Calculations on the (001) surface of Nb7B4C4 [Immm] with r²SCAN yield an adsorption energy of H by r2SCAN of 0.28 eV.

Calculations on VMgO3 [Cmcm] (bands: r2scan) with r²SCAN yield a width W of the frontier d bands of 0.75 eV, a strongest hopping in the frontier d bands of 0.125 eV and a spread of the frontier d orbitals' levels of 0.00 eV.

With r²SCAN, we obtain for the (2 1 1) facet of Sc3Ge2 [P4/mbm] (remark: on (211), with the saddle 0.82 eV below the gas) a barrier to splitting gaseous NH3 in r2SCAN of 0.00 eV.

Calculations on AuAg2Br6 [P21/c] with HSE yield a theoretical band gap of 0.0 eV.